Computed values

Formula, Symmetry, System, Functional, Remark, Formation energy [eV]
TiZr3O8, "I-42m, tetragonal", "neutral titanium self-interstitial (Ti_i), 24-atom supercell, referenced to the pure elements", DFT (LDA), doubtful: it includes the strain energy of another functional's geometry, 0.30
Zn2Hg2S3Se, "P3m1, trigonal", "neutral zinc antisite on the mercury site (Zn_Hg) (next to 1 S and 3 Se), 32-atom supercell, referenced to the pure elements", LAK, doubtful: it includes the strain energy of another functional's geometry, -2.32
orthorhombic NiLi2O2, -, "neutral lithium vacancy (V_Li), 45-atom supercell, referenced to the pure elements", DFT-PBEsol, -, 2.46
Cd3SeTe2, "P3m1, trigonal", "neutral tellurium antisite on the selenium site (Te_Se) (site 2 of 2), 36-atom supercell, referenced to the pure elements", revPBE+D3, -, 0.45
ThCr2Si2-type Rh2BaAs2, -, "neutral nitrogen in an interstitial position (N_i), 25-atom supercell, referenced to the pure elements", optB88-vdW, doubtful: it includes the strain energy of another functional's geometry, 1.83
MoWSe2Te2, "P3m1, trigonal", "neutral tellurium antisite on the selenium site (Te_Se) (next to 3 Mo), 24-atom supercell, referenced to the pure elements", PBE+D3(BJ), -, 0.61
SnC (tin carbide), "P63mc, hexagonal", "neutral carbon vacancy (V_C) (site 1 of 2), 32-atom host supercell, Sn-rich regime", DFT-r2SCAN, doubtful: it includes the strain energy of another functional's geometry, 2.27
SnGeSi2O8, "Cmm2, orthorhombic", "neutral silicon vacancy (V_Si) (site 1 of 2), 24-atom supercell, referenced to the pure elements", DFT-r2SCAN, -, 14.55
SnGe4, C2/m, "neutral H interstitial, 30-atom cell, Ge-rich", PET-OMat-S (machine-learned potential), -, 0.87
Pd2SrAs2, "I4/mmm, tetragonal", "neutral strontium vacancy (V_Sr), 25-atom supercell, referenced to the pure elements", DFT-PBE, doubtful: the cell's symmetry or starting geometry may have kept it from a lower structure, 3.38
Zr2TiHfO8, "I-42m, tetragonal", "neutral hafnium self-interstitial (Hf_i), 24-atom supercell, referenced to the pure elements", DFT-PBE, -, 2.93
BeAgGaS3, No. 2, "neutral Be-on-Ag antisite, 36-atom cell, μ_i = μ_i(pure element)", AM05, doubtful: it includes the strain energy of another functional's geometry, -0.36
orthorhombic MgSiN2, Pna21, "neutral Si vacancy, 32-atom cell, from the pure elements", DFT-r2SCAN, doubtful: it includes the strain energy of another functional's geometry, 11.53
AlScGa4As6, "Cm, monoclinic", "neutral hydrogen in an interstitial position (H_i), 36-atom supercell, referenced to the pure elements", SevenNet-0 (machine-learned potential), -, -0.05
Al6ZnSiN8, "Pm, monoclinic", "neutral aluminum vacancy (V_Al) (site 1 of 4), 32-atom supercell, referenced to the pure elements", PET-OMat-S+D3(BJ) (machine-learned potential), -, 9.47
Ga2In2P3Sb, "Cmm2, orthorhombic", "neutral indium vacancy (V_In), 32-atom supercell, referenced to the pure elements", optB88-vdW, doubtful: it includes the strain energy of another functional's geometry, 1.66